Simulation summary

- a Si dangling bond (backed by three Si) near the interface of HfO2 on Si(001), 0.7 Å into the Si from interface 2, the lower (001) face of Si against HfO2, total charge 0, reaction: Si-H + H′2 → Si-H′ + HH′: HISS (remark: one path at one site in one model; the same calculation in HSE06 missed its lab check) relative energy of the initial configuration (zero: neutral passivated defect alone + gaseous H2) 0.08 eV, energy of the activated complex (ref. charge-neutral passivated site alone and free H2) 1.89 eV, final-state energy E_FS measured from the neutral passivated site and gas-phase H2 at infinite separation 0.41 eV